Simulation summary

1. Cd5MgS4TeSe (Pm, monoclinic): HSE06 (remark: doubtful: it includes the strain energy of another functional's geometry) mixing enthalpy with respect to Pmm2 Cd5MgS4Se2 and Pmm2 Cd5MgS4Te2 0.723 meV/atom